DFT results

Task: estimate the HSE06 on r2SCAN geometries result for a Ga atom (bonded to 4 O at 1.85 to 1.90 Å) in a-InGaO (In:Ga = 1:1) (defect-free, quenched sample 1) (remark: such values missed their lab check; a learned potential made the glass).
Answer: quadrupole coupling C_Q of ⁷¹Ga -15.8 MHz